DFT results

[MACE-MPA-0+D3(BJ) (machine-learned potential)] BaO4SiSr [P21/m], neutral Sr_i center, 56-site supercell, all Δμ = 0 relative to the elemental phases: formation energy = 0.1 eV
[GGA-PBEsol] GaPtSi, (101) slab, thickness ≈ 10 Å, indices referred to the ordered cell (remark: doubtful): density of states within about 0.2 eV of the Fermi level = 0.464 states/eV per atom
[r²SCAN] CdF6Hf [Fm-3m], (001) surface plane, film 12.6 angstroms in thickness: surface energy = 0.3 J/m2
[HSE06+D3] PS3Zn [P-1], two-dimensional crystal, 1L nanosheet (remark: doubtful): electron effective mass = 0.58 m_e